- TiSi2NbC4 (P3m1): PBEsol cell volume per atom 11.9 Å³ per atom
- Pb$_2$SnS$_3$ (Immm), +1.5% biaxial strain in the (001) plane: LAK cell volume per atom 28.0 Å³ per atom
- CaCu5-type Cu$_5$La: PET-OMAD-S (machine-learned potential) cell volume per atom 15.3 Å³ per atom
- In2PAs (P-4m2): r²SCAN cell volume per atom 27.1 Å³ per atom
- Pd3PtGe2Si2 (Pm): SevenNet-l3i5 (machine-learned potential) cell volume per atom 16.0 Å³ per atom
- HfSiC$_2$ (P3m1): PET-OMat-S (machine-learned potential) cell volume per atom 13.3 Å³ per atom
- SnFe$_4$Si$_3$ (R3): LDA cell volume per atom 11.7 Å³ per atom
- SnPb3Se2Te2 (Pm): GFN1-xTB (tight binding) cell volume per atom 27.4 Å³ per atom
- NiPtCoFe (Pmmm), -1.6% uniaxial strain along [001]: EAM (force field) cell volume per atom 11.7 Å³ per atom
- FeRuBi$_2$O$_6$ (R3): PET-OMat-S (machine-learned potential) cell volume per atom 13.2 Å³ per atom
- NiFe$_3$Li$_4$O$_8$ (R$\bar{3}$m), -3.6% biaxial strain in the (0001) plane: PET-OMat-S (machine-learned potential) cell volume per atom 8.5 Å³ per atom
- SnNiLa$_2$O$_6$ (P2$_1$/c), spins ferromagnetic: r²SCAN+rVV10 cell volume per atom 12.8 Å³ per atom